DFT results

Crystal & System & Method & Kinetic energy of the departing fragment along the normal (at 262.76 fs) [eV] \\
\hline
surface-fluorinated monoclinic HfO2(-111) (F areal density 18.3 nm⁻²) & recoil ejection of HfF from the surface, outward-normal kick to the whole HfF group incl. shared ligands, 3 Hf-O, 3 Hf-F and 1 F-Hf bonds to the surface, Hf 2.23 Å below the highest atom, 1.31 nm² cell, 0 K, one trajectory, 22.28 eV recoil, departing fragment = kicked atoms plus ligands that stayed on them, minus any that broke away & r2SCAN molecular dynamics & 3.19 \\